crystal  case  method  remark  result
mono-Cl-terminated Si(100)-(2×1) (one Cl bonded to each dimer atom)  etch step Cl2(g) → Cl (held as an anion, near the surface but with no covalent bond to it) + Cl (on the site's own Si and its neighbour Si), with the surface's Si-Si (the named bond) parted (the first reaction of Cl2 near the Si-Si dimer bond of (*Ge)2(*SiCl)SiCl; Ge in place of two of the site's Si neighbours), 1.18 nm² cell  r²SCAN+rVV10  not checked against measurements  E_ads before reaction (negative = bound) -0.18 eV; product energy with respect to the separated reactants -0.24 eV
low-quartz SiO2 (0001) surface covered with geminal silanols at 9.7 OH groups per nm²  etch step (*O)2SiF2 + NH3(g) → (*O)SiF2(NH2) + *OH (NH3 breaking the Si-O back bond), 1.44 nm² cell  HSE06-D3(BJ)//r²SCAN+rVV10  not checked against measurements  adsorption energy E_ads before reaction (negative = exothermic) -0.78 eV; energy of reaction (infinitely separated reactants to product) 0.57 eV; reaction energy from separated reactants to product at the most favorable site found 0.06 eV